Calculated properties

Task: estimate the CCSD(T)//ωB97X-D3(BJ) result for the addition reaction OsO4 + BH3 → OsH(O)3(BH2O) in the gas phase (remark: not checked against measurements).
Answer: reaction enthalpy at 298 K -64.8 kJ/mol

Task: estimate the ωB97M(2)//PBE0-D3(BJ) result for the gas-phase reaction dmbd → CH3C(CH2)CCH2 + CH3 (dmbd: 2,3-dimethylbutadiene).
Answer: reaction enthalpy at 298 K 392.1 kJ/mol